Computed values

Task: estimate the binary-encounter-Bethe (BEB) theory on G0W0 levels//ωB97X-D3(BJ) result for gaseous Sn(NCO)4 (name: tetrakis(isocyanato)tin) (remark: not checked against measurements).
Answer: electron-impact ionization rate coefficient (Maxwellian electrons, kT = 2 eV) 1.8e-16 m³/s, electron-impact ionization rate coefficient (Maxwellian electrons, kT = 3 eV) 2e-15 m³/s, electron-impact ionization rate coefficient (Maxwellian electrons, kT = 5 eV) 1.7e-14 m³/s and electron-impact ionization rate coefficient (Maxwellian electrons, kT = 10 eV) 1.1e-13 m³/s

Q: What does binary-encounter-Bethe (BEB) theory on Hartree-Fock orbitals with an ωB97M-V threshold give for gaseous MnCp(CO)2(OH2) (name: aquadicarbonyl(cyclopentadienyl)manganese) (remark: not checked against measurements)?
A: The electron-impact ionization rate coefficient (Maxwellian electrons, kT = 2 eV) is 9.6e-16 m³/s, the electron-impact ionization rate coefficient (Maxwellian electrons, kT = 3 eV) is 5.4e-15 m³/s, the electron-impact ionization rate coefficient (Maxwellian electrons, kT = 5 eV) is 2.8e-14 m³/s and the electron-impact ionization rate coefficient (Maxwellian electrons, kT = 10 eV) is 1.4e-13 m³/s.

Q: What does binary-encounter-Bethe (BEB) theory on G0W0 levels//ωB97X-D3(BJ) give for gaseous TeCl(NMe2) (name: chloro(dimethylamido)tellurium) (remark: not checked against measurements)?
A: The electron-impact ionization rate coefficient (Maxwellian electrons, kT = 2 eV) is 8.6e-16 m³/s, the electron-impact ionization rate coefficient (Maxwellian electrons, kT = 3 eV) is 5.5e-15 m³/s, the electron-impact ionization rate coefficient (Maxwellian electrons, kT = 5 eV) is 3e-14 m³/s and the electron-impact ionization rate coefficient (Maxwellian electrons, kT = 10 eV) is 1.4e-13 m³/s.

Q: What does binary-encounter-Bethe (BEB) theory on G0W0 levels//ωB97X-D3(BJ) give for gaseous Sc(vinyl)Cl2 (name: dichloro(vinyl)scandium) (remark: not checked against measurements)?
A: The electron-impact ionization rate coefficient (Maxwellian electrons, kT = 2 eV) is 3.6e-16 m³/s, the electron-impact ionization rate coefficient (Maxwellian electrons, kT = 3 eV) is 3.3e-15 m³/s, the electron-impact ionization rate coefficient (Maxwellian electrons, kT = 5 eV) is 2.2e-14 m³/s and the electron-impact ionization rate coefficient (Maxwellian electrons, kT = 10 eV) is 1.1e-13 m³/s.